{"formula": "CaLaMgAg", "sg": "F-43m", "xc": "r²SCAN", "ΔEf [eV/atom]": -0.16}
{"formula": "Cu₂ReO₃C₃N₃", "sg": "R3, #146", "xc": "r²SCAN", "ΔEf [eV/atom]": -0.21}
{"formula": "LaVO4", "sg": "I41/a", "xc": "GGA-PBE", "ΔEf [eV/atom]": -3.01}
{"formula": "antimony oxysulfide (Sb₂OS₂)", "sg": "C2, #5", "xc": "r2SCAN+rVV10", "ΔEf [eV/atom]": -0.46}
{"formula": "Sr2TiGeO6", "sg": "P4/mmm", "xc": "r²SCAN", "ΔEf [eV/atom]": -2.96}
{"formula": "TiHfCd₂O₆", "sg": "R3, #146", "xc": "GGA-PBE", "ΔEf [eV/atom]": -2.36}
{"formula": "Ru₂NaP₂", "sg": "I4/mmm, #139", "case": "spin-restricted", "xc": "r²SCAN", "ΔEf [eV/atom]": -0.70}
{"formula": "Os₃W₅B₂C₅", "sg": "R3m, #160", "xc": "r²SCAN", "ΔEf [eV/atom]": -0.11}
{"formula": "RhTlK₂F₆", "sg": "R3, #146", "xc": "r²SCAN", "ΔEf [eV/atom]": -2.40}
{"formula": "Ru₂O₅", "sg": "C2/c, #15", "xc": "r²SCAN", "ΔEf [eV/atom]": -1.03}
{"formula": "BiAu₂Cs₂", "sg": "C2/c, #15", "xc": "r²SCAN", "ΔEf [eV/atom]": -0.43}
{"formula": "Nb₂HfN₂", "sg": "R3̄m, #166", "xc": "GGA-PBE", "ΔEf [eV/atom]": -1.13}
{"formula": "CrAuCs₂Cl₆", "sg": "I4/mmm, #139", "xc": "r2SCAN+U", "ΔEf [eV/atom]": -1.53}
{"formula": "S₄I", "sg": "C2/c, #15", "xc": "r2SCAN+D4", "ΔEf [eV/atom]": 0.02}
{"formula": "SnZnLi₂", "sg": "F4̄3m, #216", "xc": "GGA-PBE", "ΔEf [eV/atom]": -0.33}
{"formula": "CrNaRb₂F₅", "sg": "I4/mmm, #139", "xc": "r2SCAN+U+rVV10", "ΔEf [eV/atom]": -2.92}